{"formula": "W4SeS7", "sg": "#8", "case": "ε_biax = -1% in the (100) plane", "xc": "PBE+D3(BJ)", "remark": "doubtful", "CBM effective mass [m0]": 0.46}